{"compound": "GeO5SnSr", "space_group": "C2/c, monoclinic", "method": "HSE06", "calculated energy gap [eV]": 4.4}
{"compound": "Al5As3Se3", "space_group": "Pmm2", "method": "an optimally tuned hybrid with spin-orbit coupling", "calculated energy gap [eV]": 2.6}